r²SCAN gives monoclinic Zn3IrSr3 (C2/m) a nearest neighbours (Ir–Zn) of 2.49 Å, a nearest neighbours (Zn–Zn) of 2.65 Å and a nearest neighbours (Sr–Zn) of 3.13 Å. r2SCAN shifted to the HSE06 gap predicts that tetragonal Al2Ba2CsF11 (I4/mmm) has an onset of direct absorption at 1 per μm of 9.69 eV, a computed onset above band gap of 0.22 eV, an onset of direct absorption at 10 per μm of 10.51 eV, a direct absorption at 589 nm of 0.00 per μm and an efficiency of an ideal solar cell 0.5 μm thick by direct absorption of 0.0 %. r²SCAN predicts that RbSmP4O12 (C2/c) has a mean Bader basin volume (Rb) of 26.7 Å³, a mean Bader basin volume (Sm) of 14.8 Å³, a mean Bader basin volume (P) of 2.9 Å³ and a mean Bader basin volume (O) of 16.2 Å³. r²SCAN gives Sr4(CN2)N2 (Pnma) an electrons per atom (filled shells, C 2p) of 2.0, a band centre from the valence band top (filled shells, C 2p) of -6.79 eV, an electrons per atom (filled shells, N 2p) of 4.5 and a band centre from the valence band top (filled shells, N 2p) of -2.28 eV.